Ti2SiTe6 (C2/m), -1% biaxial strain in the (001) plane
functional: PBE+D3(BJ)
remark: doubtful
E_strain: 1.680 meV atom⁻¹

ZrTiGe2S8 (Immm)
functional: DFT-PBE
volume per atom: 20.9 Å3/atom

CuAu-I ordered InGaAs2
functional: PBE+D3(BJ)
volume per atom: 25.9 Å3/atom

GaAl2B2N5 (R3m), uniaxial strain ε = -1.2% along [0001]
functional: DFT-PBE
unit-cell parameter a: 2.946 angstrom
unit-cell edge length c: 35.63 angstrom
density: 4.005 g/cc
mean NN distance: 1.706 angstrom
minimum first-shell coordination distance d_min of B: 1.512 angstrom
maximum first-shell B–neighbour separation r_max: 1.518 angstrom